First-principles data

compound; space group; method; result
SrZnIn3; I4mm, #107; r²SCAN; "field gradient Vzz (Sr) 2.06 ×10²¹ V/m²; field gradient's asymmetry (Sr) 0.00; quadrupole coupling size (Sr) 15.2 MHz; highest NQR line (Sr) 2.54 MHz; field gradient Vzz (Zn) -2.28 ×10²¹ V/m²; field gradient's asymmetry (Zn) 0.00"
Pd7Cu4Ag; C2/m, #12; r²SCAN; "field gradient Vzz (Ag) -2.61 ×10²¹ V/m²; field gradient's asymmetry (Ag) 0.20"
BaPd2SnSb; P21/m, #11; r²SCAN; "field gradient Vzz (Ba) 2.26 ×10²¹ V/m²; field gradient's asymmetry (Ba) 0.08; quadrupole coupling size (Ba) 12.9 MHz; highest NQR line (Ba) 6.45 MHz; field gradient Vzz (Sn) -13.5 ×10²¹ V/m²; field gradient's asymmetry (Sn) 0.04"
Ra2PbF6; Immm, #71; r²SCAN; "field gradient Vzz (Ra) -4.67 ×10²¹ V/m²; field gradient's asymmetry (Ra) 0.03; field gradient Vzz (Pb) -2.68 ×10²¹ V/m²; field gradient's asymmetry (Pb) 0.21"
CaPbMnSe3; Cmcm, #63; r2SCAN+rVV10; "field gradient Vzz (Ca) 0.55 ×10²¹ V/m²; field gradient's asymmetry (Ca) 0.12; quadrupole coupling size (Ca) 0.540 MHz; highest NQR line (Ca) 0.116 MHz; field gradient Vzz (Pb) -9.35 ×10²¹ V/m²; field gradient's asymmetry (Pb) 0.45"
KPu2I6; P-31m, #162; r2SCAN+U; "field gradient Vzz (K) -0.095 ×10²¹ V/m²; field gradient's asymmetry (K) 0.54; quadrupole coupling size (K) 0.138 MHz; highest NQR line (K) 0.072 MHz; field gradient Vzz (I) -13.0 ×10²¹ V/m²; field gradient's asymmetry (I) 0.15"
La2Te3; R-3c, #167; r2SCAN+rVV10; "field gradient Vzz (La) 0.94 ×10²¹ V/m²; field gradient's asymmetry (La) 0.00; quadrupole coupling size (La) 4.70 MHz; highest NQR line (La) 1.01 MHz; field gradient Vzz (Te) -5.32 ×10²¹ V/m²; field gradient's asymmetry (Te) 0.03"
Cr2VSe4; C2/m; r²SCAN; "field gradient Vzz (Cr) -0.82 ×10²¹ V/m²; field gradient's asymmetry (Cr) 0.92; quadrupole coupling size (Cr) 2.98 MHz; highest NQR line (Cr) 1.69 MHz; field gradient Vzz (V) -1.21 ×10²¹ V/m²; field gradient's asymmetry (V) 0.75"
EuSi2; P6/mmm, #191; r²SCAN; "field gradient Vzz (Eu) 2.99 ×10²¹ V/m²; field gradient's asymmetry (Eu) 0.16; quadrupole coupling size (Eu) 65.3 MHz; highest NQR line (Eu) 19.5 MHz; field gradient Vzz (Si) -2.43 ×10²¹ V/m²; field gradient's asymmetry (Si) 0.05"
Tl3Tm2ScS6; C2/m, #12; r²SCAN; "field gradient Vzz (Sc) 0.38 ×10²¹ V/m²; field gradient's asymmetry (Sc) 0.57; quadrupole coupling size (Sc) 2.03 MHz; highest NQR line (Sc) 0.420 MHz"
Fr2MnCl4; I4/mmm, #139; r2SCAN+U+rVV10; "field gradient Vzz (Fr) 0.50 ×10²¹ V/m²; field gradient's asymmetry (Fr) 0.00; field gradient Vzz (Mn) -2.57 ×10²¹ V/m²; field gradient's asymmetry (Mn) 0.00; quadrupole coupling size (Mn) 20.5 MHz; highest NQR line (Mn) 6.15 MHz"
FeZr6N4; Cmcm, #63; r²SCAN; "field gradient Vzz (Fe) 3.75 ×10²¹ V/m²; field gradient's asymmetry (Fe) 0.99"
AgSbS; Pnma; r2SCAN+rVV10; "field gradient Vzz (S) 13.1 ×10²¹ V/m²; field gradient's asymmetry (S) 0.03; quadrupole coupling size (S) 21.9 MHz; highest NQR line (S) 11.0 MHz"
ScMgAu2Ga2; P-3m1; r²SCAN; "field gradient Vzz (Sc) 0.10 ×10²¹ V/m²; field gradient's asymmetry (Sc) 0.00; quadrupole coupling size (Sc) 0.524 MHz; highest NQR line (Sc) 0.112 MHz; field gradient Vzz (Mg) -0.68 ×10²¹ V/m²; field gradient's asymmetry (Mg) 0.00"
CsInVBr6; P312; r2SCAN+U+rVV10; "field gradient Vzz (Cs) -6.88 ×10²¹ V/m²; field gradient's asymmetry (Cs) 0.00; quadrupole coupling size (Cs) 0.571 MHz; highest NQR line (Cs) 0.122 MHz; field gradient Vzz (In) 0.48 ×10²¹ V/m²; field gradient's asymmetry (In) 0.07"
CoTeSe2; P21/m; r2SCAN+rVV10; "field gradient Vzz (Co) 1.68 ×10²¹ V/m²; field gradient's asymmetry (Co) 0.94; quadrupole coupling size (Co) 17.1 MHz; highest NQR line (Co) 3.31 MHz; field gradient Vzz (Te) -65.0 ×10²¹ V/m²; field gradient's asymmetry (Te) 0.06"
TiPt2Zn2; C2/m; r²SCAN; "field gradient Vzz (Ti) 6.33 ×10²¹ V/m²; field gradient's asymmetry (Ti) 0.04; quadrupole coupling size (Ti) 37.8 MHz; highest NQR line (Ti) 8.10 MHz; field gradient Vzz (Zn) -2.54 ×10²¹ V/m²; field gradient's asymmetry (Zn) 0.08"
MnPd2Au9; P4/mmm, #123; r²SCAN; "field gradient Vzz (Mn) -0.56 ×10²¹ V/m²; field gradient's asymmetry (Mn) 0.00; quadrupole coupling size (Mn) 4.43 MHz; highest NQR line (Mn) 1.33 MHz; field gradient Vzz (Pd) 0.23 ×10²¹ V/m²; field gradient's asymmetry (Pd) 0.00"
CsCdAmTe3; Cmcm, #63; r2SCAN+rVV10; "field gradient Vzz (Cs) 2.55 ×10²¹ V/m²; field gradient's asymmetry (Cs) 0.16; quadrupole coupling size (Cs) 0.211 MHz; highest NQR line (Cs) 0.045 MHz; field gradient Vzz (Cd) -4.77 ×10²¹ V/m²; field gradient's asymmetry (Cd) 0.23"
LiTa6O15; Pmc21, #26; r²SCAN; "field gradient Vzz (Li) 0.18 ×10²¹ V/m²; field gradient's asymmetry (Li) 0.73; quadrupole coupling size (Li) 0.173 MHz; highest NQR line (Li) 0.094 MHz"
Ti3RhN; Pm-3m, #221; r²SCAN; "field gradient Vzz (Ti) -7.86 ×10²¹ V/m²; field gradient's asymmetry (Ti) 0.00; quadrupole coupling size (Ti) 46.9 MHz; highest NQR line (Ti) 10.1 MHz; field gradient Vzz (Rh) 0.00 ×10²¹ V/m²; field gradient Vzz (N) 0.00 ×10²¹ V/m²"
alpha-Zr(HPO4)2·H2O; -; r2SCAN+rVV10; "field gradient Vzz (Zr) -0.49 ×10²¹ V/m²; field gradient's asymmetry (Zr) 0.95; quadrupole coupling size (Zr) 2.06 MHz; highest NQR line (Zr) 0.551 MHz"
CuNb13O33; C2/m, #12; r²SCAN; "field gradient Vzz (Cu) -9.44 ×10²¹ V/m²; field gradient's asymmetry (Cu) 0.08; quadrupole coupling size (Cu) 50.2 MHz; highest NQR line (Cu) 25.1 MHz"
Y10Sn3As3; P-62m, #189; r²SCAN; "field gradient Vzz (Sn) 9.41 ×10²¹ V/m²; field gradient's asymmetry (Sn) 0.10; field gradient Vzz (As) 4.59 ×10²¹ V/m²; field gradient's asymmetry (As) 0.17; quadrupole coupling size (As) 34.5 MHz; highest NQR line (As) 17.4 MHz"